Computed values

r2SCAN run on carborundum (SiC) (space group F-43m), under uniaxial compression along [110], all other stress components relaxed (remark: past the first instability in r2SCAN) finished: d_min(Si–C) at peak stress (neighbor pairs of the unstrained lattice) = 1.79 Å, length of the longest original Si–C bond at the stress maximum = 1.84 Å